cubic boron antimonide
functional: DFT-PBEsol
maximum zone-centre vibrational frequency of the computational cell: 629.4 cm-1

GeSn2S3Se3 (R3)
functional: DFT (LDA)
calculated smallest direct gap: 0.753 eV